Computed values

Ga3AlP4 (I-42m), (102) surface by DFT-r2SCAN => γ_surf 0.95 J/m^2
GeIn2N4Zn (I-42m, #121) by DFT-HSE06 => calculated band gap 1.54 eV
K2PO3F (Pnma) by DFT-r2SCAN => shear elastic modulus 15 GPa, Young modulus 39 GPa
HfP2Sr (R-3m, #166) by the RPA on formation and cohesion (on r2SCAN's orbitals) => random-phase-approximation (RPA) formation energy -1.32 eV/atom, cohesive energy in the random-phase approximation 4.96 eV/atom